Computed values

* In4Te2SeS (space group P3m1), -1% uniaxial strain along [11-20]: PET-OMat-S+D3(BJ) (machine-learned potential) E(ε) − E(0) 0.482 meV/atom, uniaxial stress (tension positive) -0.496 GPa
* ZrTiO4 (space group C2/m), -0.75% biaxial strain in the (010) plane: r2SCAN meta-GGA E(ε) − E(0) 1.616 meV/atom, mean in-plane stress (negative in compression) -2.618 GPa
* SnZn$_{2}$SiO$_{6}$ (space group R3), (11$\bar{2}$0) plane strained biaxially by +1%: r2SCAN meta-GGA E(ε) − E(0) 2.139 meV/atom, mean in-plane stress (negative in compression) 3.717 GPa
* zinc-blende ZnSe (space group F$\bar{4}$3m), under biaxial strain of +3% in the (001) plane, other dimensions fixed: Stillinger-Weber (force field) E(ε) − E(0) 18.37 meV/atom, mean in-plane stress (negative in compression) 4.241 GPa
* NaLiC2 (space group C2/c), +1.5% biaxial strain in the (001) plane, other dimensions held: DFT (PBE) E(ε) − E(0) 1.411 meV/atom, mean in-plane stress (negative in compression) 1.174 GPa
* Ga$_{2}$In$_{2}$As$_{3}$Sb (space group Cm), (001) plane strained biaxially by -4.5%: PET-OMAD-S (machine-learned potential) E(ε) − E(0) 30.30 meV/atom, mean in-plane stress (negative in compression) -4.140 GPa
* Mg$_{3}$Sb$_{2}$ (magnesium antimonide) (space group P$\bar{3}$m1), (11$\bar{2}$0) plane strained biaxially by -1%: PET-OMat-S (machine-learned potential) E(ε) − E(0) 1.131 meV/atom, mean in-plane stress (negative in compression) -0.664 GPa
* ordered Ga$_{0.25}$Al$_{0.75}$As (space group Amm2), uniaxial strain ε = -1.5% along [100]: DFT (PBEsol) E(ε) − E(0) 1.797 meV/atom, uniaxial stress (tension positive) -1.682 GPa
* KCu2VSe4 (space group Ama2), -2% biaxial strain in the (100) plane: MACE-MPA-0 (machine-learned potential) E(ε) − E(0) 2.974 meV/atom, mean in-plane stress (negative in compression) -0.950 GPa
* Co3Cu2 (space group P3m1), -1% biaxial strain in the (0001) plane: MEAM (force field) E(ε) − E(0) 2.379 meV/atom, mean in-plane stress (negative in compression) -3.408 GPa
* monoclinic silver antimony sulfide (space group C2/c), uniaxial strain ε = -0.75% along [001]: MACE-MPA-0 (machine-learned potential) E(ε) − E(0) 0.134 meV/atom, uniaxial stress (tension positive) -0.230 GPa
* zinc-blende gallium arsenide, (001) plane strained biaxially by -2%: DFT (PBE) E(ε) − E(0) 6.731 meV/atom, mean in-plane stress (negative in compression) -2.277 GPa
* Nb$_{6}$CN$_{2}$ (space group P$\bar{3}$m1), under biaxial strain of -3% in the (0001) plane, other dimensions fixed: r2SCAN meta-GGA E(ε) − E(0) 46.42 meV/atom, mean in-plane stress (negative in compression) -19.03 GPa
* CoFe$_{3}$ (space group Cmmm), uniaxially strained by +1.6% along [100], zero transverse strain: MACE-MPA-0 (machine-learned potential) E(ε) − E(0) 2.768 meV/atom, uniaxial stress (tension positive) 4.645 GPa
* FePt (space group R$\bar{3}$m), (0001) plane strained biaxially by -3%: DFT (PBEsol) (remark: not the ground state; doubtful) E(ε) − E(0) 41.71 meV/atom
* AgCrO$_{2}$ (silver chromite) (space group C2/m), under biaxial strain of +1.5% in the (010) plane, other dimensions fixed: SevenNet-l3i5 (machine-learned potential) (remark: doubtful) E(ε) − E(0) 5.883 meV/atom, mean in-plane stress (negative in compression) 4.800 GPa